| compound | symmetry | system | method | remark | result |
|---|---|---|---|---|---|
| Mo₃RuN₄ | P-6m2 | - | DFT (PBEsol) | - | ΔEf -0.34 eV per atom |
| SrLaCu₂As₂ | P-3m1 | (11-20) surface, thickness t = 6.2 Å | HSE06 hybrid DFT | - | electron work function 3.01 eV |
| Hf2In5 | P4/mbm | (100) surface, 5.1 Å film | HSE06 hybrid DFT | - | electronic DOS in a window of about ±0.2 eV centered on the Fermi energy 0.494 states/eV per atom |
| CrPt₅ | - | (010) film, slab thickness of about 12 Å | DFT-LDA | - | electronic DOS in a window of about ±0.2 eV centered on the Fermi energy 1.323 states/eV per atom; DOS spin polarization near EF 42.88 %; largest atomic spin magnetic moment 2.200 μB |
| Na₃Ba₃AsSb₂ | P-62m | - | PET-MAD-S 1.6 (machine-learned potential) | - | ΔEf -1.08 eV per atom |
| Hf₂NiAsP | P6₃/mmc | (10-10) surface, thickness t = 13.0 Å | r2SCAN meta-GGA | - | electronic DOS in a window of about ±0.2 eV centered on the Fermi energy 0.320 states/eV per atom |
| Si7C | Pm | - | HISS | - | electronic DOS in a window of about ±0.4 eV centered on the Fermi energy 0.022 states/eV per atom |
| TaPd₆Zn | P4/mmm | V_{Pd}⁰ defect (next to 8 Pd and 4 Zn), 32-atom simulation cell | r2SCAN meta-GGA | - | electronic DOS in a window of about ±0.4 eV centered on the Fermi energy 0.408 states/eV per atom |
| HfZrTa₂Se₈ | - | V_{Se}⁰ defect (next to 2 Hf and 1 Ta) in a sheet, 36-atom supercell, elemental reference states | HSE06 hybrid DFT | doubtful: it includes the strain energy of another functional's geometry | formation enthalpy 2.25 eV |
| KMg₂Cd₂As₃ | R-3m | (11-20) surface, thickness t = 11.0 Å | r2SCAN meta-GGA | - | surface energy per unit area 0.53 J/m² |
| InAlBSb3 | Imm2 | neutral Sb-on-Al antisite, 30-atom cell | HSE06 hybrid DFT | - | electronic DOS in a window of about ±0.4 eV centered on the Fermi energy 0.195 states/eV per atom |
| alpha-V2O5 | Pmmn | H substituting for O (1-fold site), 1 in 20 | vdW-DF | - | cell spin magnetic moment 1 μB; largest atomic spin magnetic moment 0.242 μB |